With scalar-relativistic Hartree-Fock, we obtain for a neutral Ru atom interacting with a neutral Os atom in vacuum (lowest electronic state found, relative to the separate atoms) (remark: not checked against measurements; lacks spin-orbit coupling, which matters here) an interaction energy at a separation of 1.8 Å of 6.655 eV and an interaction energy at a separation of 2 Å of 3.078 eV. With scalar-relativistic ωB97M-V, we obtain for a neutral Zr atom interacting with a neutral Mo atom in vacuum (lowest electronic state found, relative to the separate atoms) (remark: not checked against measurements) an interaction energy at a separation of 0.7 Å of 822.6 eV, an interaction energy at a separation of 0.8 Å of 503.8 eV, an interaction energy at a separation of 0.9 Å of 305.5 eV, an interaction energy at a separation of 1 Å of 183.7 eV, an interaction energy at a separation of 1.1 Å of 110.3 eV and an interaction energy at a separation of 1.2 Å of 65.83 eV. With scalar-relativistic Hartree-Fock, we obtain for a neutral W atom interacting with a neutral Tl atom in vacuum (lowest electronic state found, relative to the separate atoms) (remark: not checked against measurements) an interaction energy at a separation of 1 Å of 343.6 eV and an interaction energy at a separation of 1.1 Å of 220.5 eV. With scalar-relativistic ωB97M-V, we obtain for a neutral Li atom interacting with a neutral Lu atom in vacuum (lowest electronic state found, relative to the separate atoms) (remark: not checked against measurements) an interaction energy at a separation of 0.125 Å of 9027.4 eV, an interaction energy at a separation of 0.15 Å of 6462.6 eV, an interaction energy at a separation of 0.2 Å of 3583.8 eV, an interaction energy at a separation of 0.25 Å of 2163.3 eV, an interaction energy at a separation of 0.3 Å of 1402.2 eV and an interaction energy at a separation of 0.35 Å of 955.6 eV. Calculations on an isolated pair of neutral Cr and Ba atoms (lowest electronic state found, relative to the separate atoms) with scalar-relativistic MP2 (remark: not checked against measurements; far from CCSD(T), as second order isn't enough) yield an interaction energy at a separation of 1.5 Å of 17.23 eV and an interaction energy at a separation of 1.6 Å of 10.89 eV. With scalar-relativistic r²SCAN, we obtain for an isolated pair of neutral Zn and Zr atoms (lowest electronic state found, relative to the separate atoms) (remark: not checked against measurements; r2SCAN's free Zr atom has a configuration that isn't the lowest in CCSD(T)) an interaction energy at a separation of 1 Å of 128.5 eV, an interaction energy at a separation of 1.1 Å of 83.22 eV, an interaction energy at a separation of 1.2 Å of 54.52 eV, an interaction energy at a separation of 1.3 Å of 36.14 eV, an interaction energy at a separation of 1.4 Å of 24.21 eV and an interaction energy at a separation of 1.5 Å of 16.30 eV. Calculations on an isolated pair of neutral Cl and Ge atoms (lowest electronic state found, relative to the separate atoms) with scalar-relativistic MP2 (remark: not checked against measurements) yield an interaction energy at a separation of 0.9 Å of 132.5 eV, an interaction energy at a separation of 1 Å of 87.17 eV, an interaction energy at a separation of 1.1 Å of 56.87 eV, an interaction energy at a separation of 1.2 Å of 36.04 eV, an interaction energy at a separation of 1.3 Å of 21.82 eV and an interaction energy at a separation of 1.4 Å of 12.27 eV. Calculations on a neutral Li atom interacting with a neutral Hf atom in vacuum (lowest electronic state found, relative to the separate atoms) with scalar-relativistic MP2 (remark: not checked against measurements; lacks spin-orbit coupling, which matters here) yield an interaction energy at a separation of 1.3 Å of 9.240 eV, an interaction energy at a separation of 1.4 Å of 6.196 eV, an interaction energy at a separation of 1.5 Å of 4.340 eV, an interaction energy at a separation of 1.6 Å of 3.138 eV, an interaction energy at a separation of 1.8 Å of 1.729 eV and an interaction energy at a separation of 2 Å of 0.976 eV. With scalar-relativistic r²SCAN, we obtain for a neutral Li atom interacting with a neutral Ge atom in vacuum (lowest electronic state found, relative to the separate atoms) (remark: not checked against measurements) an interaction energy at a separation of 0.07 Å of 11631.1 eV, an interaction energy at a separation of 0.1 Å of 6807.2 eV, an interaction energy at a separation of 0.125 Å of 4742.3 eV, an interaction energy at a separation of 0.15 Å of 3448.0 eV, an interaction energy at a separation of 0.2 Å of 1966.4 eV and an interaction energy at a separation of 0.25 Å of 1209.6 eV. Calculations on a neutral Xe atom interacting with a neutral Ta atom in vacuum (lowest electronic state found, relative to the separate atoms) with scalar-relativistic PBE0 (remark: not checked against measurements) yield an interaction energy at a separation of 0.9 Å of 486.7 eV, an interaction energy at a separation of 1 Å of 315.0 eV and an interaction energy at a separation of 1.1 Å of 208.0 eV. Calculations on a neutral O atom interacting with a neutral Ni atom in vacuum (lowest electronic state found, relative to the separate atoms) with scalar-relativistic ωB97M-V (remark: not checked against measurements) yield an interaction energy at a separation of 0.9 Å of 40.19 eV, an interaction energy at a separation of 1 Å of 21.80 eV, an interaction energy at a separation of 1.1 Å of 10.42 eV, an interaction energy at a separation of 1.2 Å of 3.573 eV, an interaction energy at a separation of 1.3 Å of -0.349 eV and an interaction energy at a separation of 1.4 Å of -2.419 eV. Calculations on a neutral Cl atom interacting with a neutral Sr atom in vacuum (lowest electronic state found, relative to the separate atoms) with scalar-relativistic PBE0 (remark: not checked against measurements) yield an interaction energy at a separation of 1.8 Å of 2.893 eV, an interaction energy at a separation of 2 Å of -1.427 eV and an interaction energy at a separation of 2.2 Å of -3.447 eV. With scalar-relativistic LDA, we obtain for a neutral Na atom interacting with a neutral Al atom in vacuum (lowest electronic state found, relative to the separate atoms) (remark: not checked against measurements) an interaction energy at a separation of 0.35 Å of 957.2 eV, an interaction energy at a separation of 0.4 Å of 685.2 eV, an interaction energy at a separation of 0.45 Å of 509.7 eV, an interaction energy at a separation of 0.5 Å of 393.7 eV, an interaction energy at a separation of 0.6 Å of 257.5 eV and an interaction energy at a separation of 0.7 Å of 155.3 eV. Calculations on an isolated pair of neutral Ni and Sr atoms (lowest electronic state found, relative to the separate atoms) with scalar-relativistic ωB97M-V (remark: not checked against measurements) yield an interaction energy at a separation of 0.25 Å of 10801.6 eV, an interaction energy at a separation of 0.3 Å of 7066.6 eV, an interaction energy at a separation of 0.35 Å of 4688.0 eV, an interaction energy at a separation of 0.4 Å of 3258.5 eV, an interaction energy at a separation of 0.45 Å of 2339.8 eV and an interaction energy at a separation of 0.5 Å of 1704.6 eV. With scalar-relativistic r²SCAN, we obtain for a neutral Co atom interacting with a neutral Sn atom in vacuum (lowest electronic state found, relative to the separate atoms) (remark: not checked against measurements) an interaction energy at a separation of 0.7 Å of 627.6 eV, an interaction energy at a separation of 0.8 Å of 383.3 eV and an interaction energy at a separation of 0.9 Å of 243.1 eV. With scalar-relativistic Hartree-Fock, we obtain for an isolated pair of neutral N and Ir atoms (lowest electronic state found, relative to the separate atoms) (remark: not checked against measurements; lacks spin-orbit coupling, which matters here) an interaction energy at a separation of 1.4 Å of 2.256 eV and an interaction energy at a separation of 1.5 Å of 1.067 eV. Calculations on a neutral Mn atom interacting with a neutral I atom in vacuum (lowest electronic state found, relative to the separate atoms) with scalar-relativistic MP2 (remark: not checked against measurements) yield an interaction energy at a separation of 1.1 Å of 111.7 eV, an interaction energy at a separation of 1.2 Å of 73.66 eV, an interaction energy at a separation of 1.3 Å of 49.67 eV, an interaction energy at a separation of 1.4 Å of 32.55 eV, an interaction energy at a separation of 1.5 Å of 21.04 eV and an interaction energy at a separation of 1.6 Å of 13.32 eV. Calculations on a neutral He atom interacting with a neutral Ga atom in vacuum (lowest electronic state found, relative to the separate atoms) with scalar-relativistic LDA (remark: not checked against measurements) yield an interaction energy at a separation of 1.3 Å of 3.493 eV, an interaction energy at a separation of 1.4 Å of 2.370 eV, an interaction energy at a separation of 1.5 Å of 1.621 eV, an interaction energy at a separation of 1.6 Å of 1.109 eV, an interaction energy at a separation of 1.8 Å of 0.504 eV and an interaction energy at a separation of 2 Å of 0.205 eV. Calculations on an isolated pair of neutral Na and Ca atoms (lowest electronic state found, relative to the separate atoms) with scalar-relativistic r²SCAN (remark: not checked against measurements) yield an interaction energy at a separation of 0.125 Å of 11007.1 eV, an interaction energy at a separation of 0.15 Å of 8045.0 eV, an interaction energy at a separation of 0.2 Å of 4653.6 eV, an interaction energy at a separation of 0.25 Å of 2916.5 eV, an interaction energy at a separation of 0.3 Å of 1960.2 eV and an interaction energy at a separation of 0.35 Å of 1399.2 eV. Calculations on a neutral Li atom interacting with a neutral Ga atom in vacuum (lowest electronic state found, relative to the separate atoms) with scalar-relativistic MP2 (remark: not checked against measurements) yield an interaction energy at a separation of 0.3 Å of 770.7 eV, an interaction energy at a separation of 0.35 Å of 531.2 eV, an interaction energy at a separation of 0.4 Å of 383.2 eV, an interaction energy at a separation of 0.45 Å of 285.5 eV, an interaction energy at a separation of 0.5 Å of 216.7 eV and an interaction energy at a separation of 0.6 Å of 127.1 eV. With scalar-relativistic r²SCAN, we obtain for an isolated pair of neutral P and Cl atoms (lowest electronic state found, relative to the separate atoms) (remark: not checked against measurements) an interaction energy at a separation of 1 Å of 72.65 eV, an interaction energy at a separation of 1.1 Å of 45.57 eV, an interaction energy at a separation of 1.2 Å of 27.19 eV, an interaction energy at a separation of 1.3 Å of 15.18 eV, an interaction energy at a separation of 1.4 Å of 7.507 eV and an interaction energy at a separation of 1.5 Å of 2.700 eV. Calculations on an isolated pair of neutral Cd and La atoms (lowest electronic state found, relative to the separate atoms) with scalar-relativistic ωB97M-V (remark: not checked against measurements) yield an interaction energy at a separation of 1.4 Å of 55.47 eV, an interaction energy at a separation of 1.5 Å of 38.64 eV, an interaction energy at a separation of 1.6 Å of 27.19 eV, an interaction energy at a separation of 1.8 Å of 13.70 eV, an interaction energy at a separation of 2 Å of 6.945 eV and an interaction energy at a separation of 2.2 Å of 3.382 eV. With scalar-relativistic Hartree-Fock, we obtain for a neutral Nb atom interacting with a neutral Hf atom in vacuum (lowest electronic state found, relative to the separate atoms) (remark: not checked against measurements; lacks spin-orbit coupling, which matters here) an interaction energy at a separation of 1.8 Å of 5.323 eV, an interaction energy at a separation of 2 Å of 2.352 eV and an interaction energy at a separation of 2.2 Å of 1.200 eV. With scalar-relativistic r²SCAN, we obtain for a neutral H atom interacting with a neutral Cu atom in vacuum (lowest electronic state found, relative to the separate atoms) (remark: not checked against measurements) an interaction energy at a separation of 0.05 Å of 5742.3 eV, an interaction energy at a separation of 0.07 Å of 3616.4 eV, an interaction energy at a separation of 0.1 Å of 2130.3 eV, an interaction energy at a separation of 0.125 Å of 1496.4 eV, an interaction energy at a separation of 0.15 Å of 1101.9 eV and an interaction energy at a separation of 0.2 Å of 644.9 eV. With scalar-relativistic ωB97M-V, we obtain for an isolated pair of neutral Te and Pb atoms (lowest electronic state found, relative to the separate atoms) (remark: not checked against measurements) an interaction energy at a separation of 0.9 Å of 591.3 eV, an interaction energy at a separation of 1 Å of 374.9 eV and an interaction energy at a separation of 1.1 Å of 239.5 eV. With scalar-relativistic CCSD(T), we obtain for a neutral Pd atom interacting with a neutral Cd atom in vacuum (lowest electronic state found, relative to the separate atoms) (remark: not checked against measurements) an interaction energy at a separation of 1.5 Å of 28.60 eV, an interaction energy at a separation of 1.6 Å of 17.94 eV, an interaction energy at a separation of 1.8 Å of 6.406 eV, an interaction energy at a separation of 2 Å of 1.617 eV, an interaction energy at a separation of 2.2 Å of -0.226 eV and an interaction energy at a separation of 2.4 Å of -0.802 eV. Calculations on an isolated pair of neutral Na and Cr atoms (lowest electronic state found, relative to the separate atoms) with scalar-relativistic PBE0 (remark: not checked against measurements) yield an interaction energy at a separation of 1.6 Å of 5.101 eV, an interaction energy at a separation of 1.8 Å of 2.423 eV, an interaction energy at a separation of 2 Å of 1.008 eV, an interaction energy at a separation of 2.2 Å of 0.204 eV, an interaction energy at a separation of 2.4 Å of -0.252 eV and an interaction energy at a separation of 2.6 Å of -0.491 eV. With scalar-relativistic ωB97M-V, we obtain for an isolated pair of neutral Sr and Sn atoms (lowest electronic state found, relative to the separate atoms) (remark: not checked against measurements) an interaction energy at a separation of 0.7 Å of 963.0 eV, an interaction energy at a separation of 0.8 Å of 581.7 eV, an interaction energy at a separation of 0.9 Å of 360.2 eV, an interaction energy at a separation of 1 Å of 232.3 eV, an interaction energy at a separation of 1.1 Å of 155.1 eV and an interaction energy at a separation of 1.2 Å of 106.0 eV. Calculations on a neutral Sc atom interacting with a neutral Kr atom in vacuum (lowest electronic state found, relative to the separate atoms) with scalar-relativistic Hartree-Fock (remark: not checked against measurements) yield an interaction energy at a separation of 2 Å of 5.029 eV, an interaction energy at a separation of 2.2 Å of 2.766 eV, an interaction energy at a separation of 2.4 Å of 1.641 eV, an interaction energy at a separation of 2.6 Å of 1.054 eV, an interaction energy at a separation of 2.8 Å of 0.726 eV and an interaction energy at a separation of 3 Å of 0.524 eV. With scalar-relativistic LDA, we obtain for a neutral Cr atom interacting with a neutral Ta atom in vacuum (lowest electronic state found, relative to the separate atoms) (remark: not checked against measurements; lacks spin-orbit coupling, which matters here) an interaction energy at a separation of 1 Å of 115.1 eV, an interaction energy at a separation of 1.1 Å of 65.12 eV, an interaction energy at a separation of 1.2 Å of 35.27 eV, an interaction energy at a separation of 1.3 Å of 17.38 eV, an interaction energy at a separation of 1.4 Å of 6.930 eV and an interaction energy at a separation of 1.5 Å of 1.139 eV. With scalar-relativistic PBE0, we obtain for a neutral Ge atom interacting with a neutral Nb atom in vacuum (lowest electronic state found, relative to the separate atoms) (remark: not checked against measurements) an interaction energy at a separation of 0.7 Å of 614.5 eV, an interaction energy at a separation of 0.8 Å of 368.8 eV, an interaction energy at a separation of 0.9 Å of 232.4 eV, an interaction energy at a separation of 1 Å of 149.8 eV, an interaction energy at a separation of 1.1 Å of 97.25 eV and an interaction energy at a separation of 1.2 Å of 62.83 eV. Calculations on a neutral Xe atom interacting with a neutral Ba atom in vacuum (lowest electronic state found, relative to the separate atoms) with scalar-relativistic MP2 (remark: not checked against measurements) yield an interaction energy at a separation of 1.5 Å of 72.79 eV, an interaction energy at a separation of 1.6 Å of 54.31 eV, an interaction energy at a separation of 1.8 Å of 29.15 eV, an interaction energy at a separation of 2 Å of 15.77 eV, an interaction energy at a separation of 2.2 Å of 8.589 eV and an interaction energy at a separation of 2.4 Å of 4.680 eV.